Task: estimate the DFT-r2SCAN result for CaAgCuSi$_2$ (space group F222, #22).
Answer: density of states within about 0.4 eV of the Fermi level 0.293 states/eV per atom and highest zone-centre vibration of the computed cell 439.5 cm⁻¹

Q: What does HSE12s give for antiperovskite La$_3$SnN?
A: The density of states within about 0.4 eV of the Fermi level is 0.555 states/eV per atom and the highest zone-centre vibration of the computed cell is 323.2 cm⁻¹.

Task: estimate the DFT-HSE06 result for TaPd (space group P4/mmm, #123).
Answer: density of states within about 0.4 eV of the Fermi level 0.565 states/eV per atom and highest zone-centre vibration of the computed cell 216.0 cm⁻¹

Task: estimate the BLYP result for Co2HfGa (space group P4/mmm).
Answer: density of states within about 0.4 eV of the Fermi level 0.808 states/eV per atom

Task: estimate the DFT-HSE06 result for CuAuSn (space group P4$_2$/mmc, #131).
Answer: density of states within about 0.4 eV of the Fermi level 0.320 states/eV per atom and highest zone-centre vibration of the computed cell 198.3 cm⁻¹

Task: estimate the DFT-PBEsol result for Ga₂HgPdLa (space group F222, #22).
Answer: density of states within about 0.4 eV of the Fermi level 0.609 states/eV per atom and highest zone-centre vibration of the computed cell 226.6 cm⁻¹

Q: What does PBEsol+D3(BJ) give for Ag4Br2I3Cl3 (space group Cm)?
A: The density of states within about 0.4 eV of the Fermi level is 0.640 states/eV per atom.

Task: estimate the r2SCAN+rVV10 result for LiLaCoCu (space group C2, #5).
Answer: density of states within about 0.4 eV of the Fermi level 0.542 states/eV per atom